Computed values

HSE06-D3(BJ)//r2SCAN+rVV10 with a ωB97M-V cluster correction run on OH-terminated α-cristobalite SiO2(101) with 4.9 OH nm⁻² as single silanols, reaction O-SiH3* + tBuOH → O-SiH2(OtBu)* + H2 (co-reactant's ligand exchange; following O-H* + SiH3(NiPr2) → O-SiH3* + HNiPr2; the grafted Si is bonded to one O of the surface), 1.63 nm² cell (remark: r2SCAN+rVV10 missed its lab check on barriers; a higher saddle may lie on the way) finished: E_act (adsorbed reactants → TS) = 1.79 eV, TS energy relative to isolated reactants = 0.84 eV, ΔE‡_rev (adsorbed products → TS) = 2.23 eV